Simulation summary

Within r2SCAN+rVV10, rhenium(VI) chloride in P-31m, trigonal (-2% isotropic strain within the (0001) plane) is found to have a lattice parameter a of 5.802 Å, a lattice parameter c of 5.467 Å, a ρ of 4.155 g/cc, an average nearest-neighbor distance of 2.281 Å, a minimum distance from Re to its nearest neighbors of 2.281 Å and a largest Re–ligand distance in the first coordination shell of 2.281 Å. TaNbAu8Ag2 in P4/mmm, tetragonal (under uniaxial strain of -0.75% in the [001] direction) was studied in r²SCAN, where its lattice parameter a equals 2.926 Å, its lattice parameter c equals 24.47 Å, its ρ equals 16.37 g/cc, its average nearest-neighbor distance equals 2.880 Å, its minimum distance from Ta to its nearest neighbors equals 2.861 Å and its largest Ta–ligand distance in the first coordination shell equals 2.926 Å. isoferroplatinum (FePt3) (under 7.5 GPa) was studied in r²SCAN (remark: not the ground state), where its lattice parameter a equals 3.854 Å, its ρ equals 18.60 g/cc, its average nearest-neighbor distance equals 2.725 Å, its minimum distance from Pt to its nearest neighbors equals 2.725 Å, its largest Pt–ligand distance in the first coordination shell equals 2.725 Å and its (V − V0)/V0 equals -2.806 %. In the lab, FePt3 (L1_2 cubic, Pm-3m) at ambient pressure shows a = 3.86 Å. In the lab, FePt3 (isoferroplatinum, Pm-3m) at ambient pressure shows a density of 18.42 g/cm³ (calculated from X-ray cell). Within r²SCAN, SrMg2Ir4Si4 in I-42m, tetragonal (under 5 GPa) is found to have a lattice parameter a of 6.905 Å, a lattice parameter c of 8.009 Å, a ρ of 8.850 g/cc, an average nearest-neighbor distance of 2.434 Å, a minimum distance from Mg to its nearest neighbors of 2.792 Å and a largest Mg–ligand distance in the first coordination shell of 2.903 Å. In5GaP4Sb2 in Pmm2, orthorhombic (-0.8% isotropic strain within the (010) plane) was studied in r²SCAN, where its lattice parameter a equals 4.296 Å, its lattice constant b equals 4.241 Å, its lattice parameter c equals 17.99 Å, its ρ equals 5.122 g/cc, its average nearest-neighbor distance equals 2.584 Å and its minimum distance from P to its nearest neighbors equals 2.442 Å. Cu2MnSiS3Se in Cm, monoclinic (under 2.5 GPa) was studied in HSE, where its lattice parameter a equals 7.658 Å, its lattice constant b equals 7.634 Å, its lattice parameter c equals 6.405 Å, its ρ equals 4.232 g/cc, its average nearest-neighbor distance equals 2.220 Å and its minimum distance from Se to its nearest neighbors equals 2.256 Å. Within r²SCAN, Cs4Li3AgTi2Te8 in C2, monoclinic (-1% isotropic strain within the (001) plane) is found to have a lattice parameter a of 13.10 Å, a lattice constant b of 13.27 Å, a lattice parameter c of 8.277 Å, a ρ of 4.465 g/cc, an average nearest-neighbor distance of 2.937 Å and a minimum distance from Te to its nearest neighbors of 2.618 Å. Sc3Ti5N8 in R-3m, rhombohedral (under uniaxial strain of +1% in the [1-100] direction) was studied in r²SCAN, where its lattice parameter a equals 6.159 Å, its lattice parameter c equals 15.01 Å, its ρ equals 4.944 g/cc, its average nearest-neighbor distance equals 2.145 Å, its minimum distance from Sc to its nearest neighbors equals 2.204 Å and its largest Sc–ligand distance in the first coordination shell equals 2.219 Å. Within r²SCAN, PbAg2GeO4 in I222, orthorhombic is found to have a lattice parameter a of 5.946 Å, a lattice constant b of 6.036 Å, a lattice parameter c of 6.614 Å, a ρ of 7.830 g/cc and an average nearest-neighbor distance of 2.008 Å. Within r²SCAN, CaAuBi in P63mc (+3% biaxial strain in the (0001) plane) is found to have a lattice parameter a of 4.953 Å, a lattice parameter c of 7.709 Å, a ρ of 9.046 g/cc, an average nearest-neighbor distance of 3.032 Å, a minimum distance from Au to its nearest neighbors of 2.981 Å and a largest Au–ligand distance in the first coordination shell of 3.133 Å. Within GGA-PBEsol, TaNb2MoCo8 in P3m1 is found to have a lattice parameter a of 4.684 Å, a lattice parameter c of 7.627 Å, a ρ of 10.71 g/cc, an average nearest-neighbor distance of 2.455 Å, a minimum distance from Mo to its nearest neighbors of 2.735 Å and a largest Mo–ligand distance in the first coordination shell of 2.855 Å. In3GaBSb5 in R3m, rhombohedral was studied in r²SCAN, where its lattice parameter a equals 4.405 Å, its lattice parameter c equals 54.53 Å, its ρ equals 5.620 g/cc, its average nearest-neighbor distance equals 2.633 Å, its minimum distance from In to its nearest neighbors equals 2.767 Å and its largest In–ligand distance in the first coordination shell equals 2.827 Å.